Computed values

| crystal | space group | functional | remark | result | lab value |
|---|---|---|---|---|---|
| MoCo2Al intermetallic | P4/mmm, tetragonal | PET-OMat-S (machine-learned potential) | - | shear modulus (VRH average) 121.4 GPa; Young's modulus (Voigt–Reuss–Hill average) 304.6 GPa; elastic stiffness constant C11 369.6 GPa; elastic stiffness constant C12 103.6 GPa; elastic stiffness constant C13 155.0 GPa; elastic stiffness constant C33 296.1 GPa | - |
| HfMo2Ga2 intermetallic | P4/mbm, tetragonal | PET-MAD-S 1.6 (machine-learned potential) | - | shear modulus (VRH average) 107.3 GPa; Young's modulus (Voigt–Reuss–Hill average) 264.4 GPa; elastic stiffness constant C11 305.5 GPa; elastic stiffness constant C12 110.2 GPa; elastic stiffness constant C13 88.43 GPa; elastic stiffness constant C33 297.2 GPa | - |
| trigermanium tetranitride | I-43d, cubic | PBEsol | - | shear modulus (VRH average) 100.4 GPa; Young's modulus (Voigt–Reuss–Hill average) 256.0 GPa; elastic stiffness constant C11 262.9 GPa; elastic stiffness constant C12 153.0 GPa; elastic stiffness constant C44 150.2 GPa; VRH Poisson's ratio 0.275 | Ge3N4 (γ, spinel, Fd-3m): shear modulus = 141 GPa (nanoindentation) |
| As2PbSb2SnZn2 | C2, monoclinic | SevenNet-0 (machine-learned potential) | doubtful: it relaxed to a cell whose proportions differ from the given one's by over 8% | shear modulus (VRH average) 10.39 GPa; Young's modulus (Voigt–Reuss–Hill average) 28.64 GPa; largest normal-mode wavenumber at the simulation cell's Brillouin-zone center 207.8 cm^-1; VRH Poisson's ratio 0.378; vL (polycrystal) 3.013 km s⁻¹; isotropic aggregate VS 1.336 km s⁻¹ | - |
| V5Pd7 intermetallic | C2/m, monoclinic | MEAM (force field) | - | shear modulus (VRH average) 60.47 GPa; Young's modulus (Voigt–Reuss–Hill average) 166.2 GPa; VRH Poisson's ratio 0.374; vL (polycrystal) 5.596 km s⁻¹; isotropic aggregate VS 2.508 km s⁻¹; Debye temperature from elastic wave velocities 346.3 K | - |
| KSScTe | C2/m, monoclinic | r2SCAN | doubtful: the cells may differ in a second way, such as a distortion that only some of them made, so their differences needn't come from the stated change | shear modulus (VRH average) 15.80 GPa; Young's modulus (Voigt–Reuss–Hill average) 40.98 GPa | - |
| Al9Ir3Mo4Pt3W5 | P1, triclinic | PET-OMAD-S (machine-learned potential) | - | shear modulus (VRH average) 81.53 GPa; Young's modulus (Voigt–Reuss–Hill average) 217.5 GPa; largest normal-mode wavenumber at the simulation cell's Brillouin-zone center 496.5 cm^-1; enthalpy of mixing ΔH_mix from the P3 end members Mo3IrPtAl3 and W3IrPtAl3 -1.102 meV per atom; VRH Poisson's ratio 0.334; vL (polycrystal) 5.090 km s⁻¹ | - |
| scandium indium aluminum nitride ScIn3Al4N8 | P3m1, trigonal | MACE-MPA-0 (machine-learned potential) | - | shear modulus (VRH average) 64.64 GPa; Young's modulus (Voigt–Reuss–Hill average) 169.8 GPa; elastic stiffness constant C11 242.4 GPa; elastic stiffness constant C12 107.8 GPa; elastic stiffness constant C13 96.17 GPa; elastic stiffness constant C33 280.5 GPa | - |